(101) surface of α-cristobalite SiO₂ with 4.9 Q³ silanols per nm², reaction O-AlEt(OH)* + H2O → O-Al(OH)2* + C2H6 (co-reactant's ligand exchange; following O-H* + AlEt3 → O-AlEt2* + C2H6 and then O-AlEt2* + H2O → O-AlEt(OH)* + C2H6; the grafted Al is bonded to one O and one OH of the surface), simulation box cross-sectional area: 1.63 nm2
functional: transition-state theory on rev-vdW-DF2//r2SCAN+rVV10
remark: r2SCAN+rVV10 missed its lab check on barriers
lg(k/s⁻¹) for passage over the barrier from the adsorbed state at 400 °C: 3.9